Calculated properties

Pb2ZrTiS6 (Amm2) / PBEsol / lattice constant a: 9.587 Å / lattice constant b: 6.814 Å / lattice constant c: 7.288 Å / density: 5.202 g/cm³ / mean distance to the nearest neighbour: 2.415 Å